## H2 adsorbed on amorphous SiO2 with 4.1 Si-CH3 per nm², coverage 0.69 per nm², intact
r²SCAN+rVV10 results
remark: one small patch, and a learned potential made the glass
shortest nonbonded distance from adsorbate H to surface O: 2.59 Å
largest change in H-H bond length on adsorption: 0.003 Å